oxygen transfer to the surface (HCHO* → CH2* + O*) on Si-terminated CoSi2(111) with an initial Si adatom density of 16.1 nm⁻² (lateral cell area: 1.12 nm²) was studied in rev-vdW-DF2 (remark: not checked against measurements), where its reaction energy relative to isolated adsorbed species, without coadsorbate interactions equals 0.25 eV. The reaction Zn(CH3)2(g) → ZnCH3* + CH3* (dissociative adsorption) at the two atoms of one dimer (bare As and bare As) on β phase of the clean GaAs(001)-c(4×4) surface (middle dimer of the dimer group, 1.28 nm² slab cell) was studied in rev-vdW-DF2//r²SCAN+rVV10 (remark: not checked against measurements; other bonds change too), where its reaction energy ΔE, separated reactants → product equals -0.81 eV. Within RPBE//rev-vdW-DF2, the elementary step COH* + * → CO* + H* on Ru(0001) (remark: not checked against measurements) is found to have a reaction energy relative to isolated adsorbed species, without coadsorbate interactions of -0.88 eV. the reaction Rh(acac)(cod)* → Rh(CH3C(O)CHC(CH2)O)(cod)* + H* on Rh(111) (acac: acetylacetonate, cod: 1,5-cyclooctadiene) was studied in r²SCAN+rVV10//rev-vdW-DF2 (remark: this method puts whole depositions too far uphill; the slab's lower magnetic state isn't used), where its reaction energy relative to isolated adsorbed species, without coadsorbate interactions equals -0.43 eV. Within r²SCAN+rVV10, the reaction Si(OH)(OtBu)3 → Si(OH)(OtBu)2* + OtBu* (Si(OH)(OtBu)3 = tris(tert-butoxy)(hydroxy)silane) on clean (110) surface of molybdenum (slab cell with a surface area of 1.12 nm²) (remark: not checked against measurements) is found to have a reaction energy from the separated reactants to the adsorbed products, with the surface annealed of -3.23 eV. the reaction SiCl2OH* → SiCl2* + OH* on Mo/Si-terminated tetragonal MoSi2(110) was studied in rev-vdW-DF2 (remark: not checked against measurements), where its reaction energy relative to isolated adsorbed species, without coadsorbate interactions equals 0.55 eV. the reaction Cu(cyclo[CH2CH2CHCHCH2CHCHCH])(hfac)* → Cu(hfac)* + cyclo[CH2CH2CHCHCH2CHCHCH]* on Al-terminated θ-CuAl2(001) (hfac: hexafluoroacetylacetonate) was studied in r²SCAN+rVV10//rev-vdW-DF2 (remark: this method puts whole depositions too far uphill; a pose with a barely broken bond is lower), where its reaction energy relative to isolated adsorbed species, without coadsorbate interactions equals -0.86 eV. Within ωB97M-V//r²SCAN+rVV10, the reaction O-H* + Ti(NMe2)4 → O-Ti(NMe2)3* + HNMe2 (Ti(NMe2)4 = tetrakis(dimethylamido)titanium) at a full inhibitor layer of acetic acid (bound by AcOH + OH* → C2H3O2* + H2O; 3.4 per nm²), less one molecule per cell, on a-SiO2 (4.1 OH/nm²) (slab cell with a surface area of 1.45 nm²) (remark: not checked against measurements; one patch of a glass that a learned potential made; the separated products may be too high; the slab has a lower form) is found to have a ΔE_rxn (separated reactants → separated products) of -1.01 eV. The reaction Si-CH3 + H2 → Si-H + CH4 of one molecule with one Si-CH3 bond in hydrogenated amorphous silicon carbonitride (SiCN:H) with 39% H (modelled as Si36N22C28H54) (lowest found in a search over such bonds) was studied in rev-vdW-DF2 on r²SCAN+rVV10 geometries (remark: the same calculation in r2SCAN+rVV10 missed its lab check on reaction energies; the glass is a bond-switching model), where its reaction energy E_rxn (w.r.t. the isolated molecule and bare glass, by-product outgassed, negative if downhill) equals -0.63 eV. Within RPBE//rev-vdW-DF2, scission of chemisorbed SiH2Cl2 into adsorbed SiH2Cl and adsorbed Cl on CsCl-type RuSi(110) with Ru/Si termination (remark: not checked against measurements) is found to have a reaction energy relative to isolated adsorbed species, without coadsorbate interactions of 0.38 eV. the reaction SiH2SiH2* → 2 SiH2* on Si-terminated IrSi(011) (axes b < a < c) was studied in r²SCAN+rVV10//rev-vdW-DF2 (remark: not checked against measurements; an adsorbate has partly split; a pose with a barely broken bond is lower), where its reaction energy relative to isolated adsorbed species, without coadsorbate interactions equals -1.01 eV. Within optB88-vdW//rev-vdW-DF2, the reaction Al(MeCp)I2* → AlI2* + (MeCp)* on Al/Sc-terminated Al3Sc(111) (remark: this method puts whole depositions too far uphill) is found to have a reaction energy relative to isolated adsorbed species, without coadsorbate interactions of -0.31 eV. CH3C(CH2)NH2* -> CH2C(CH2)NH2* + H* on δ-Ni2Si(100) with Ni termination, in the b < a < c setting was studied in rev-vdW-DF2 (remark: not checked against measurements), where its reaction energy relative to isolated adsorbed species, without coadsorbate interactions equals 0.25 eV. Within r²SCAN+rVV10//rev-vdW-DF2, CNH* → CN* + H* on Al/Rh-terminated RhAl(110) (remark: not checked against measurements) is found to have a reaction energy relative to isolated adsorbed species, without coadsorbate interactions of -0.24 eV. the reaction cyclo[C(CH2CH3)(SiCl2)CHCHCHCH]* → (EtCp)* + SiCl2* on Ni/Si-terminated NiSi(111) was studied in RPBE//rev-vdW-DF2 (remark: not checked against measurements), where its reaction energy relative to isolated adsorbed species, without coadsorbate interactions equals -0.59 eV. IrF6* + B* → IrF5* + BF* on Ir(211) was studied in rev-vdW-DF2 (remark: this method puts whole depositions too far uphill), where its reaction energy relative to isolated adsorbed species, without coadsorbate interactions equals -2.51 eV. loss of one H atom from adsorbed SiH2F to the surface, forming SiHF* and H*, on Si-terminated NbSi2(10-12) was studied in r²SCAN+rVV10//rev-vdW-DF2 (remark: not checked against measurements; the surface itself rearranges), where its reaction energy relative to isolated adsorbed species, without coadsorbate interactions equals -0.44 eV. The reaction O-H* + MoCl5 → O-MoCl4* + HCl at a full inhibitor layer of (dimethylamino)trimethylsilane (bound by SiMe3(NMe2) + H* → SiC3H9* + C2H7N; 3.9 per nm²), less one molecule per cell, on a-Ta2O5 (4.7 OH/nm²) (slab cell with a surface area of 1.27 nm²) was studied in r²SCAN+rVV10 (remark: not checked against measurements; a product has no bond to the surface, and might desorb; a surface atom is drawn up, over an unknown barrier; one patch of a glass that a learned potential made; the slab has a lower form), where its ΔE_rxn (separated reactants → separated products) equals 0.96 eV. CH2CHCH2* dissociation to CH2CCH2* + H* on Si-terminated RhSi(011), a MnP-type structure indexed with b < a < c was studied in RPBE//rev-vdW-DF2 (remark: not checked against measurements), where its reaction energy relative to isolated adsorbed species, without coadsorbate interactions equals 0.63 eV. Within r²SCAN+rVV10//rev-vdW-DF2, dissociation of adsorbed SiHOC(CH3)(CHC(CH3)(O)) into acac* and SiH* on Ni(111) (acac: acetylacetonate) (remark: not checked against measurements) is found to have a reaction energy relative to isolated adsorbed species, without coadsorbate interactions of 0.28 eV. Within RPBE//rev-vdW-DF2, CH2CCH* → CH2C* + CH* on Cu(111) (remark: not checked against measurements) is found to have a reaction energy relative to isolated adsorbed species, without coadsorbate interactions of 1.26 eV. The reaction RuO4 → RuO4* (with its Ru=O added across a bond of the surface's Si, which opens) on amorphous Si3N4 with F and NH surface densities of 4.3 and 4.3 nm⁻², respectively (slab cell with a surface area of 1.16 nm²) was studied in r²SCAN+rVV10 (remark: not checked against measurements; its edge-sharing tetrahedra may be unusually reactive; one patch of a glass that a learned potential made; the slab has a lower form), where its reaction energy from the separated reactants to the adsorbed products, with the surface annealed equals -0.26 eV. the reaction NO* → N* + O* on W(110) was studied in r²SCAN+rVV10//rev-vdW-DF2 (remark: not checked against measurements), where its reaction energy relative to isolated adsorbed species, without coadsorbate interactions equals -3.69 eV. the elementary step SiH3N(C(CH3)(NCH3))(CH3)* → SiH3* + Me-amd* on the silicon-terminated (111) surface of NiSi2 (Me-amd: N,N'-dimethylacetamidinate) was studied in r²SCAN+rVV10//rev-vdW-DF2 (remark: not checked against measurements), where its reaction energy relative to isolated adsorbed species, without coadsorbate interactions equals -0.94 eV. The reaction Hf-O + H2O → Hf-OH + H-O of one molecule with one Hf-O bond in a-HfO2 (single reaction site chosen for low E_TS and low E_product, 1.92 Å bond, first shell of attacked Hf: 7 O, of leaving O: 2 Hf, θ(Hf–O–Hf) = 113°) was studied in PBE0-D3(BJ) on r²SCAN+rVV10 geometries (remark: the same calculation in r2SCAN+rVV10 missed its lab check on reaction energies; a learned potential made the glass; other bonds change too; the search is unsure in glasses with a metal; the attacked bond doesn't fully break), where its reaction energy ΔE referenced to the isolated molecule and the bare glass, negative if favorable equals -1.35 eV. Within r²SCAN+rVV10, the reaction [C5H4N]* + MoO2Cl2 → Cl* + [C5H4N]MoO2Cl* at a full inhibitor layer of pyridine (bound by pyridine → C5H4N* + H*; 3.8 per nm²) on bare C54-TiSi2(001) (1.57 nm² cell) (remark: not checked against measurements; the slab has a lower form) is found to have a reaction energy to the adsorbed products, relative to the separated reactants of -0.27 eV. The etch step XeF2(g) → F (on 3 Co) + XeF (on 2 Co) (XeF2 breaking its Xe-F bond) on bare cobalt (0001) facet (A = 0.84 nm² per surface cell) was studied in RPBE//r²SCAN+rVV10 (remark: not checked against measurements), where its ΔE_rxn (separated reactants → product) equals -1.56 eV. The reaction RuO4 → RuO4* (between the inhibitors) at a full inhibitor layer of benzotriazole (bound by benzotriazole → C6H4N3* + ½ H2; 5.0 per nm²) on bare TiN(100) (1.78 nm² cell) was studied in optB88-vdW//r²SCAN+rVV10 (remark: not checked against measurements), where its reaction energy to the adsorbed products, relative to the separated reactants equals -2.79 eV. Within r²SCAN+rVV10, the reaction SiMe3(NMe2) → C5H14NSi* + H* (by C-H scission; SiMe3(NMe2) = (dimethylamino)trimethylsilane) on bare WC(0001), ending in W (slab cell with a surface area of 0.88 nm²) (remark: not checked against measurements) is found to have a reaction energy from the separated reactants to the adsorbed products, with the surface annealed of -3.10 eV. Within optB88-vdW//r²SCAN+rVV10, the reaction [C2H5O]* + HfCl4 → Cl* + [C2H5O]HfCl3 at a full inhibitor layer of ethanol (bound by EtOH + OH* → C2H5O* + H2O; 5.4 per nm²) on amorphous Al2O3 with 7.2 OH per nm² (1.11 nm² cell) (remark: not checked against measurements; one patch of a glass that a learned potential made; the slab has a lower form) is found to have a ΔE_rxn (separated reactants → separated products) of -0.26 eV. Within HSE06-D3(BJ)//r²SCAN+rVV10, the etch step (*F)(*O)TiF3 → the surface without it + TiF4(g) (TiF4 leaving; once the site has reacted with 4 HF) on bare anatase TiO2(101) surface (A = 1.16 nm² per surface cell) (remark: not checked against measurements) is found to have a ΔE_rxn including desorption of the products of 1.57 eV. The reaction GeH4(g) + H* → GeH3* + H2(g) (exchange with a surface group; the molecule's Ge atom gives one of its own H atoms to the leaving group, and takes the surface's) at a surface Si atom on H-terminated Si0.75Ge0.25(001)-(2×1), pseudomorphically strained to Si (−1.0%) (lateral cell area of 2.36 nm²) was studied in RPBE//r²SCAN+rVV10 (remark: not checked against measurements; one random arrangement of the alloy; other bonds change too), where its ΔE_rxn from the separated reactants to the separated products equals -0.10 eV, its pre-desorption reaction energy, from separated reactants to adsorbed products equals -0.05 eV and its desorption energy of the gas-phase product equals -0.05 eV.